Simulation summary

RPBE//r2SCAN+rVV10 predicts that alpha-cristobalite SiO2(101) initially bearing 4.9 × 10¹⁴ F/cm², with one O replaced by 2 F at each of 3.7 × 10¹⁴ sites/cm² (A = 1.63 nm² per surface cell) has a change in vacuum level on surface modification, aligned to the potential in the slab interior of 0.12 eV.
RPBE//r2SCAN+rVV10 gives H-terminated Si(100)-(2×1), one H per dimer atom, after substituting Cl for 5.1 H per nm² (A = 1.18 nm² per surface cell) (remark: r2SCAN+rVV10 missed its lab check on level shifts) a change in vacuum level on surface modification, aligned to the potential in the slab interior of 0.85 eV.
HSE06//r2SCAN+rVV10 gives Cl-substituted a-HfO2 (initially bare, 0.8 O nm⁻² replaced, 2 Cl for each) (A = 1.20 nm² per surface cell) (remark: one patch of a glass that a learned potential made) a change in vacuum level on surface modification, aligned to the potential in the slab interior of 0.52 eV.
HSE06//r2SCAN+rVV10 predicts that Si0.5Ge0.5(100) with 1.6 O atoms per nm² adsorbed onto its 2×1 phase of doubly Cl-occupied dimers (one Cl on each atom) (A = 1.23 nm² per surface cell) (remark: a rebuilt layer, which a real surface needn't reach; one random arrangement of the alloy; r2SCAN+rVV10 missed its lab check on level shifts) has a change in vacuum level on surface modification, aligned to the potential in the slab interior of 0.04 eV.
RPBE//r2SCAN+rVV10 gives hydroxylated α-Al2O3(0001) with 15.3 bridge-bonded OH per nm², in which 10.2 OH per nm² have been substituted by Cl (A = 1.37 nm² per surface cell) (remark: a rebuilt layer, which a real surface needn't reach) a change in vacuum level on surface modification, aligned to the potential in the slab interior of 3.05 eV.
r2SCAN+rVV10 gives initially bare MgO(100), after adsorbing 17.0 HF per nm² (1.41 nm² cell) (remark: a rebuilt layer, which a real surface needn't reach) a change in vacuum level on surface modification, aligned to the potential in the slab interior of 2.29 eV.
RPBE//r2SCAN+rVV10 gives initially bare ZrO2(-111) (monoclinic phase) + 3.0 HF/nm² adsorbed (A = 1.33 nm² per surface cell) (remark: a rebuilt layer, which a real surface needn't reach) a change in vacuum level on surface modification, aligned to the potential in the slab interior of -0.29 eV.
RPBE//r2SCAN+rVV10 gives monolayer MoS2, after replacing 8.6 S per nm² by 2 O each (1.40 nm² cell) (remark: a rebuilt layer, which a real surface needn't reach) a change in vacuum level on surface modification, aligned to the potential in the slab interior of 1.52 eV.
HSE06//r2SCAN+rVV10 predicts that a rearranged, otherwise clean β-Ga2O3(010) slab with HCl adsorbed at an areal density of 10.2 nm⁻² (A = 1.37 nm² per surface cell) (remark: a rebuilt layer, which a real surface needn't reach) has a change in vacuum level on surface modification, aligned to the potential in the slab interior of 0.06 eV.
r2SCAN+rVV10 predicts that initially bare Ge(100), with buckled dimers (p(2×2)), after adsorbing 4.7 Cl per nm² (1.28 nm² cell) (remark: this method missed its lab check on level shifts) has a change in vacuum level on surface modification, aligned to the potential in the slab interior of 1.17 eV.
RPBE//r2SCAN+rVV10 predicts that AlN(10-10), with one F on each top Al and one H on each top N, after replacing 4.3 N per nm² by 3 F each (A = 0.93 nm² per surface cell) (remark: a rebuilt layer, which a real surface needn't reach) has a change in vacuum level on surface modification, aligned to the potential in the slab interior of -2.05 eV.
RPBE//r2SCAN+rVV10 gives initially bare anatase TiO2(101), after replacing 2.6 O per nm² by 2 Cl each (1.16 nm² cell) a change in vacuum level on surface modification, aligned to the potential in the slab interior of 0.95 eV.